DFT results

| formula | system | method | remark | theoretical band gap [eV] |
|---|---|---|---|---|
| SrHfO<sub>3</sub> (perovskite, 8 f.u.) with 1 Ga-for-Hf and 1 Ta-for-Hf substitutions | lowest-energy configuration found, relaxed to zero stress, space group P-1 | PBEsol | not checked against measurements | 3.54 |